Calculated properties

Compound	Case	Theory	Remark	Gas-phase electronic part of the Gibbs energy barrier at 25 °C [kJ/mol]	Continuum solvation part of the Gibbs energy barrier at 25 °C [kJ/mol]	Zero-point part of the Gibbs energy barrier at 25 °C [kJ/mol]	Thermal enthalpy part of the Gibbs energy barrier at 25 °C [kJ/mol]	Entropic (-TΔS) part of the Gibbs energy barrier at 25 °C [kJ/mol]
rupture of the Si–N linkage of Si(OH)₃-N(SiH₃)₂, a molecular model of silicon nitride, by HF together with acetic acid in aqueous medium	3 extra explicit H2O, [preassociated etchant] = 1 M, associative mechanism	ωB97M-V/SMD//B3LYP-D4	this method missed its lab check; ωB97M-V's Si-N barriers are far below those from measured etch rates	-20.9	8.8	12.0	-4.9	68.4
aqueous cleavage of the Si-H bond of Si(OSiH3)3-H (a cluster model of silicon's native oxide) by F⁻	3 added explicit waters, c(etchant) = 1 mol/L, along the associative path	ωB97M-V/SMD//B3LYP-D4	this method missed its lab check	-53.4	76.4	-7.1	-3.0	66.0
the aqueous cleavage of the Si-N bond of Si(NH2)3-NH2 (a cluster model of silicon nitride) by water (helped by F⁻)	3 further explicit waters, etchant at 1 mol/L, associative path	ωB97M-V/SMD//B3LYP-D4	this method missed its lab check; ωB97M-V's Si-N barriers are far below those from measured etch rates	64.6	-39.7	11.4	-4.4	61.2
HF-induced splitting of Ge(SiH₃)₂(OH)-SiH₃ (SiGe model cluster) at its Ge–Si bond under aqueous conditions	with 3 extra water molecules treated explicitly, 1 mol L⁻¹ etchant, direct pathway involving no adduct	ωB97M-V/SMD//B3LYP-D4	this method missed its lab check; ωB97M-V's barriers for Ge and SiGe are far above those from measured etch rates	121.3	-11.5	-4.8	-0.4	53.2
Si-H bond cleavage in Si(SiH₃)₃-H (Si cluster model) by aqueous HCl	reactants plus 3 explicit H2O, preformed etchant complex conc. 1 M, direct non-adduct route	ωB97M-V/SMD//B3LYP-D4	this method missed its lab check	38.4	27.3	-8.4	7.2	37.1
H₃PO₄ attack on cluster-modeled low-k organosilicate (Si(CH₃)₃-OH) in water with Si-O bond rupture	with 3 extra water molecules treated explicitly, 1 mol L⁻¹ etchant, direct pathway involving no adduct	ωB97M-V/SMD//B3LYP-D4	this method missed its lab check; a structure keeps a stray imaginary mode	61.7	-27.9	6.1	4.9	41.4
the aqueous cleavage of the Si-Si bond of SiH3-SiH3 (a cluster model of silicon) by water (helped by HF)	3 further explicit waters, etchant at 1 mol/L, direct path with no adduct	ωB97M-V/SMD//B3LYP-D4	this method missed its lab check	167.7	-68.1	-7.7	0.6	44.8
the aqueous cleavage of the Si-Si bond of SiH2(OH)-SiH(SiH3)2 (a cluster model of silicon) by water	3 further explicit waters, in pure water, direct path with no adduct	ωB97M-V/SMD//B3LYP-D4	this method missed its lab check	70.5	-40.4	5.7	-2.1	47.3
oxidation of the Si-Si bond in the silicon cluster model Si(SiH₃)₂(OH)-SiH₃ by H₂O₂ in aqueous solution	2 more waters included explicitly, 1 mol dm⁻³ etchant, oxidation proceeds stepwise	ωB97M-V/SMD//B3LYP-D4	this method missed its lab check	83.4	-27.8	-1.7	-3.1	57.5
SiH₂(GeH₃)-GeH₃ + 2 HF reaction (aqueous, Si-Ge cleavage, SiGe cluster model)	reactants plus 3 explicit H2O, preformed etchant complex conc. 1 M, direct non-adduct route	ωB97M-V/SMD//B3LYP-D4	this method missed its lab check; ωB97M-V's barriers for Ge and SiGe are far above those from measured etch rates	98.9	-40.8	-2.3	2.2	48.5
the aqueous cleavage of the Si-N bond of Si(OSiH3)2(OH)-NHSiH3 (a cluster model of silicon oxynitride) by water (helped by H3PO4)	3 further explicit waters, etchant at 1 mol/L, associative path	ωB97M-V/SMD//B3LYP-D4	this method missed its lab check; ωB97M-V's Si-N barriers are far below those from measured etch rates	-53.2	32.0	17.2	-2.9	65.0
the aqueous cleavage of the Si-O bond of Si(OSiH3)2(OH)-OSiH3 (a cluster model of SiO2) by HF with H3O⁺	3 further explicit waters, etchant at 1 mol/L, its parts already together, associative path	ωB97M-V/SMD//B3LYP-D4	this method missed its lab check	-18.3	3.2	19.7	-4.2	68.0
aqueous cleavage of the Si-O bond of Si(CH3)2-O in the ring Si(CH3)2O(SiH2O)2 (a cluster model of a low-k organosilicate) by water (helped by H3PO4)	with 3 extra water molecules treated explicitly, 1 mol L⁻¹ etchant, direct pathway involving no adduct	ωB97M-V/SMD//B3LYP-D4	this method missed its lab check	14.2	19.2	3.4	-0.9	57.3
the aqueous cleavage of the Si-Si bond of Si(SiH3)F2-SiH3 (a cluster model of silicon) by water (helped by ethylenediamine)	3 further explicit waters, etchant at 1 mol/L, associative path	ωB97M-V/SMD//B3LYP-D4	this method missed its lab check	90.7	-47.3	-3.4	-1.2	1.3
Si–Ge bond cleavage in SiH₂(OH)-Ge(GeH₃)₃ (a cluster model of SiGe) by F⁻ in aqueous solution	3 added explicit waters, c(etchant) = 1 mol/L, along the associative path	ωB97M-V/SMD//B3LYP-D4	this method missed its lab check; ωB97M-V's barriers for Ge and SiGe are far above those from measured etch rates	-110.0	87.8	12.0	-2.8	60.7
the aqueous cleavage of the Si-O bond of Si((CH2)3NH2)(OH)2-OSiH3 (a cluster model of a low-k film or a silane's monolayer) by F⁻	3 further explicit waters, etchant at 1 mol/L, associative path	ωB97M-V/SMD//B3LYP-D4	this method missed its lab check	-94.3	81.6	17.6	-5.8	71.3
Si nitride Si-N bond cleavage by H₂F₃⁻ (Si(OH)₃-NHSiH₃ cluster, aqueous phase)	3 added explicit waters, c(etchant) = 1 mol/L, along the associative path	ωB97M-V/SMD//B3LYP-D4	this method missed its lab check; ωB97M-V's Si-N barriers are far below those from measured etch rates	-27.9	-0.8	19.7	-3.9	63.8
HF-induced splitting of Si(OH)₃-NHCH₃ (SiCN model cluster) at its Si–N bond under aqueous conditions	3 added explicit waters, c(etchant) = 1 mol/L, along the associative path	ωB97M-V/SMD//B3LYP-D4	this method missed its lab check; ωB97M-V's Si-N barriers are far below those from measured etch rates	95.8	-61.4	-10.5	1.4	-4.3
NH₃-induced splitting of Si(OSiH₃)₂(OH)-OSiH₃ (SiO₂ model cluster) at its Si–O bond under aqueous conditions	3 added explicit waters, c(etchant) = 1 mol/L, along the associative path	ωB97M-V/SMD//B3LYP-D4	this method missed its lab check	-6.9	31.1	15.4	-12.5	86.1
the aqueous cleavage of the Si-O bond of Si(OH)2F-OH by HF2⁻	3 further explicit waters, etchant at 1 mol/L, associative path	ωB97M-V/SMD//B3LYP-D4	this method missed its lab check	-105.1	67.5	12.6	-3.0	57.3
the aqueous cleavage of the Si-N bond of Si(OH)2-NH in the ring Si(OH)2NH(SiH2NH)3 (a cluster model of silicon nitride) by OH⁻	3 further explicit waters, etchant at 1 mol/L, associative path	ωB97M-V/SMD//B3LYP-D4	this method missed its lab check; ωB97M-V's Si-N barriers are far below those from measured etch rates	87.7	-34.7	5.2	-4.4	11.7
Ge–Si bond oxidation in Ge(OH)₃-SiH₃ (SiGe cluster model) by aqueous H₂O₂	3 more waters included explicitly, 1 mol dm⁻³ etchant, oxidation proceeds stepwise	ωB97M-V/SMD//B3LYP-D4	this method missed its lab check; ωB97M-V's barriers for Ge and SiGe are far above those from measured etch rates	134.2	-23.6	-11.6	2.6	-4.3
neutral hydrolysis of the Si–C bond of the SiC or SiCO model cluster Si(CH₂SiH₃)(OH)₂-CH₂SiH₃ in water	+3 explicit H2O, pure H2O, direct, no adduct	ωB97M-V/SMD//B3LYP-D4	this method missed its lab check	141.1	-4.3	3.5	-4.1	53.0
the aqueous oxidation of the Si-Si bond of SiH2(OH)-SiH2SiH3 (a cluster model of silicon) by peracetic acid	3 further explicit waters, etchant at 1 mol/L, multistep oxidation	ωB97M-V/SMD//B3LYP-D4	this method missed its lab check	17.1	2.5	6.7	-3.8	62.7